Computed values

* chlorinated rutile TiO2(110), with 2.6 terminal Cl and 2.6 bridging Cl per nm², surface Ti atom (bonded to 5 O, and to O of the adsorbate; 2.5 Å below the adsorbate-free surface's top heavy atom) beside intact adsorbed HCOOH, surface concentration Γ = 0.87 nm⁻²: r²SCAN on r²SCAN+rVV10 geometries (remark: less sure, as electrons probably drifted into a level that the hole pulls down) Bader charge of Ti (with the core hole, counting its charge) 2.12 e
* non-polar orthorhombic (Pbcn) HfO2 with Ti on 12.5% of the cation sites, clamped to the polar phase's (001) plane at -2% biaxial strain, in its own lowest orientation, one quasi-random Hf28Ti4O64 cell: r²SCAN+rVV10 effective coordination number of Ti 5.6, mean bond length of Ti 1.962 Å, effective coordination number of Hf 5.8, mean bond length of Hf 2.074 Å, effective coordination number of O 2.9, mean bond length of O 2.057 Å
* cubic diamond (C), Be_C–Al_C pair, most favourable atomic arrangement for each defect charge: HSE06 hybrid DFT lowest principal value of the elastic dipole (positive if it expands the crystal) (charge -1, Fermi level at the valence band top) 7.3 eV, middle principal value of the elastic dipole (positive if it expands the crystal) (charge -1, Fermi level at the valence band top) 40.0 eV, highest principal value of the elastic dipole (positive if it expands the crystal) (charge -1, Fermi level at the valence band top) 40.0 eV
* Si0.5Ge0.5(100) 2×1 with a single Cl bonded to each dimer atom, etch step (*Si)SiCl3 + Cl(g) → *Si• + SiCl4(g) (Cl• breaking the last Si-Si back bond; once the site has reacted with 2 Cl2), initial bonded neighbors of one Si at the site: Cl 2.05 Å, Cl 2.06 Å, Cl 2.06 Å, Si 2.46 Å, 1.22 nm² slab cell: HSE06-D3(BJ)//r²SCAN+rVV10 with a CCSD(T) cluster correction (remark: this method missed its lab check on barriers; includes the strain of a crowded layer; one random arrangement of the alloy; semilocal DFT tends to lower or remove radicals' barriers; without the halogen atom's spin-orbit coupling) transition-state energy (relative to the separated reactants) 0.46 eV
* La2Hf2O7 in non-crystalline form, reaction La-O + NH3 → La-NH2 + H-O of one molecule with one La-O bond, scissile La–O bond of 2.41 Å, picked for low TS and product energy, attacked La bound to 6 O, leaving O bound to 1 Hf and 2 La at angles of 86° and 117° to the bond: rev-vdW-DF2 on r²SCAN+rVV10 geometries (remark: not checked against measurements; a learned potential made the glass; other bonds change too; the search is unsure in glasses with a metal; the energy may include a settling of the glass) energy of the molecule beside the bond before it reacts (relative to the free gas and the empty glass) 0.09 eV
* hydroxylated bixbyite In2O3(111) with 3.4 bridging OH/nm², reaction OH* + aniline → NHPh* + H2O (surface group's replacement), 1.78 nm² surface cell: rev-vdW-DF2//r²SCAN+rVV10 (remark: not checked against measurements; a higher saddle may lie on the way; the path ends above the lowest product, and the step's own rise may be far lower; the product isn't quite the equation's) overall barrier (largest rise from any state to a later one, desorption included) 1.73 eV
* monoclinic HfO2 (P21/c), Al on Hf's site next to W on Hf's site, charge -2, spin 3/2, about C1 symmetry, nucleus: W with 6 O at 2.02 to 2.23 Å, part of the defect and with the most spin: PBEsol on HSE06 geometries (remark: transition-metal guests' couplings missed their lab check; much of the isotropic part may be the PAW potential's error; the PAW potential made test molecules' isotropic parts too large; the orbital term is left out, and may be large; the isotropic part lacks core polarization) isotropic ¹⁸³W hyperfine coupling a -91.4 MHz
* AlN, N_i–Y_Al pair, charge +1, spin 1, about C1 symmetry, nucleus: N with 4 Al at 1.84 to 1.91 Å, 2.89 Å from the atom with the most spin: PBEsol on HSE06 geometries isotropic ¹⁴N hyperfine coupling a 2.59 MHz, axial ¹⁴N hyperfine coupling b (A∥ = a + 2b) 0.97 MHz, quadrupole coupling eQVzz/h of ¹⁴N 0.34 MHz, net spin on the atom (in its Voronoi cell) 0.034 electrons
* reaction Al(CH3)2Cl* → Al(CH3)2* + Cl* on Al/Sc-terminated Al3Sc(111) precovered with 2.5 (MeCp) per nm², surface cell area 2.03 nm²: rev-vdW-DF2 (remark: the surface itself rearranges; the layer rearranges into a higher form than its reference, and a lower one may exist; may include a further rebuilding of the surface) Al-Cl distance in the transition state (breaking bond) 2.55 Å, magnitude of the transition state's imaginary frequency (rigid slab) 47 cm-1, net Bader charge on the adsorbate in the transition state -0.81 e, zero-point correction to the forward barrier -0.02 eV
* am-Ga2O3, O atom (bonded to 3 Ga; 2.42 Å from the defect) at an O vacancy with one H 2.9 Å away (charge -1; as H on metal; the missing O was bonded to 3 Ga; the metals nearest to the vacant site are Ga at 1.3 Å, Ga at 1.6 Å, Ga at 2.6 Å, Ga at 3.5 Å and Ga at 3.5 Å): r2SCAN meta-GGA (remark: such values missed their lab check; a learned potential made the glass; metals trap two of the electrons) quadrupole coupling C_Q of ¹⁷O 5.97 MHz, field-gradient asymmetry η 0.54
* the reaction HCO* → CH* + O* on Si-terminated Mo3Si(110) precovered with 11.1 C per nm², 1.35 nm² cell: r²SCAN+rVV10//rev-vdW-DF2 (remark: the same calculation in rev-vdW-DF2 missed its lab check on clean surfaces' barriers; the layer has a lower arrangement that the search missed; the surface itself rearranges; counts from the reactant's rearranged layer; may include a further rebuilding of the surface) energy of the transition state less that on the clean surface, both relative to the gas -0.29 eV
* ZrB2 (P6/mmm), vacancy-assisted Bi migration, Zr sublattice, paired with V_Zr, rich limits at the elemental references or the onset of spontaneous vacancy formation, other compounds not considered: PBEsol on r²SCAN geometries (remark: the same calculation in r2SCAN missed its lab check; may not be converged with the cell's size; an upper bound; diffusion in real samples may be far faster) activation energy of diffusion with equilibrium vacancies (Zr-rich) 10.69 eV, activation energy of diffusion with equilibrium vacancies (B-rich) 7.45 eV